Simulation summary

formula & space group & theory & net magnetic moment μ [μB/atom] \\
\hline
Mo3VTlS8 & #166 & r2SCAN+rVV10 & 0.0 \\